in-plane diffusion of the F interstitial within the (113) twin boundary in C54 TiSi2, a, b, c in order of increasing length
functional: GGA-PBEsol
remark: not checked against measurements; some host atoms leave their sites in the lowest form
segregation energy from the same defect in bulk TiSi2 (negative if bound): -2.31 eV